1. As14Sb16Se70 glass: r2SCAN+rVV10 (remark: a learned potential made the glass; this method failed its lab check; its conductivities tend to be low) Allen-Feldman thermal conductivity (600 K) 0.147 W/(m K)
2. Si48B17C24N11 glass (at.%, mass density 2.307 g cm⁻³): r2SCAN+rVV10 (remark: a learned potential made the glass; this method failed its lab check; its conductivities tend to be low) Allen-Feldman thermal conductivity (100 K) 0.394 W/(m K), Allen-Feldman thermal conductivity (150 K) 0.584 W/(m K), Allen-Feldman thermal conductivity (200 K) 0.711 W/(m K), Allen-Feldman thermal conductivity (250 K) 0.796 W/(m K), Allen-Feldman thermal conductivity (400 K) 0.926 W/(m K), Allen-Feldman thermal conductivity (500 K) 0.965 W/(m K)